Calculated properties

Formula; Space group; Case; Theory; Result
InZn3AgS5; P1, No. 1; under 4 GPa pressure; DFT-r2SCAN; mean atomic volume 20.4 Å^3/atom
K3LuBi2O8; P-3m1; -; DFT (LDA); electron effective mass m* 0.36 m₀